| Compound | Symmetry | System | Functional | Remark | Electron affinity χ [eV] | expt. |
|---|---|---|---|---|---|---|
| PdP<sub>2</sub>S<sub>6</sub> | C2 | nanosheet, 1 layer | r²SCAN | - | 5.43 | - |
| Hg<sub>3</sub>S<sub>2</sub>Se | P3m1 | (11-20) surface plane, 4.2 Å film | GGA-PBEsol | - | 4.27 | - |
| chalcopyrite In<sub>0.5</sub>Ga<sub>0.5</sub>Sb | - | (110) surface plane, 8.9 Å film | GGA-PBEsol | - | 3.96 | - |
| Cu<sub>2</sub>HgIn<sub>2</sub>S<sub>5</sub> | Cm | (010) surface plane, 3.9 Å film | HSE | - | 3.79 | - |
| CaTl<sub>2</sub>I<sub>4</sub> | C2/m | (100) surface plane, 19.6 Å film | r²SCAN | doubtful: the cells may differ in a second way, such as a distortion that only some of them made, so their differences needn't come from the stated change | 2.90 | - |
| HfGeO<sub>4</sub> | P-42<sub>1</sub>m | (100) surface plane, 4.6 Å film | LDA | - | 5.18 | - |
| Pb<sub>4</sub>SnSe<sub>2</sub>Te<sub>3</sub> | Cm | (010) surface plane, 8.9 Å film | GGA-PBEsol | - | 3.90 | - |
| SrPtH<sub>4</sub> | Immm | (001) surface plane, 7.0 Å film | r²SCAN | - | 3.85 | - |
| Sr<sub>3</sub>SSe<sub>2</sub> | Immm | (010) surface plane, 12.3 Å film | GGA-PBEsol | - | 2.38 | - |
| CdI<sub>2</sub> | R-3m | nanosheet, 3 layers | r²SCAN+D3(BJ) | - | 3.81 | - |
| SrNi<sub>2</sub>F<sub>6</sub> | P-31m | (11-20) surface plane, 5.2 Å film | r²SCAN | - | 4.22 | - |
| ordered Sn<sub>0.25</sub>Si<sub>0.25</sub>Ge<sub>0.5</sub> | Imm2 | (110) surface plane, 11.8 Å film, hydrogen-capped | GGA-PBEsol | - | 3.56 | - |
| Zn<sub>2</sub>Sn<sub>2</sub>GeO<sub>8</sub> | C2/m | (100) surface plane, 5.2 Å film | HSE06@PBE | - | 4.58 | - |
| Cs<sub>2</sub>AgAuCl<sub>2</sub>Br<sub>4</sub> | I4/mmm | (100) surface plane, 3.8 Å film | HSE | - | 4.67 | - |
| LaCrF6 | Fm-3m | (001) surface, 12.6 Å film | r²SCAN | - | 3.86 | - |
| BiSO | I4/mmm | (100) surface plane, 3.9 Å film | SOGGA | - | 3.44 | - |
| Ta2Se3 | P21/m | (010) surface, 10.1 Å film | HSE12 | - | 4.22 | - |
| HfSnGe<sub>2</sub>O<sub>8</sub> | Cmmm | (010) surface plane, 9.9 Å film | LDA | - | 5.81 | - |
| ZnO | I4/m | (100) surface plane, 8.2 Å film | r²SCAN | - | 3.94 | ZnO (P63mc): electron affinity = 4.2 eV (approximate value) |
| SnZnSSe | - | nanosheet | LDA | doubtful | 4.21 | - |
| KSnH | Ama2 | (100) surface, 11.7 Å film | sX-LDA | - | 2.75 | - |
| Mg3SSe2 | Immm | (100) surface, 5.7 Å film | r²SCAN | - | 3.90 | - |
| Ga<sub>2</sub>V<sub>2</sub>O<sub>7</sub> | C2/m | (010) surface plane, 12.8 Å film | HISS | doubtful | 4.22 | - |
| RbCaCO<sub>3</sub>F | P-6m2 | (11-20) surface plane, 5.1 Å film | GGA-PBEsol | - | 1.53 | - |
| Mg<sub>3</sub>S<sub>2</sub>Se | Immm | (010) surface plane, 13.2 Å film | GGA-PBEsol | - | 3.05 | - |
| MgCuP | P6<sub>3</sub>mc | (11-20) surface plane, 3.9 Å film | vdW-DF2 | - | 4.32 | - |
| Cs<sub>2</sub>Te<sub>3</sub> | Immm | (100) surface plane, 8.8 Å film | TASK | - | 2.11 | - |
| TlCuTiTe<sub>3</sub> | P2<sub>1</sub>/m | (010) surface plane, 3.9 Å film | r²SCAN | - | 4.42 | - |
| Mg2CuAs2O8 | P-1 | (001) surface, 12.4 Å film | HISS | - | 4.44 | - |
| Ca2PtO4 | Pbam | (100) surface, 11.4 Å film | HISS+SOC | - | 3.59 | - |
| Sr2NiO3Cl | - | (100) film, about 8 Å thick, with Mn for the outermost Ni | GGA-PBEsol | - | 3.75 | - |
| Rb2KRhF6 | Fm-3m | (110) surface, 12.6 Å film | r²SCAN | - | 2.39 | - |